We ran DFT (r2SCAN) on CoNi3Al4 (#47) and found that its average DOS within approximately ±0.4 eV of the Fermi level is 0.483 states/eV per atom.
We ran DFT (r2SCAN) on RuNi3SiGe (Pm) and found that its average DOS within approximately ±0.4 eV of the Fermi level is 0.606 states/eV per atom and its ΔE_mix vs. Pmc21 RuNi3Ge2 and Pmc21 RuNi3Si2 is 3.238 meV atom⁻¹.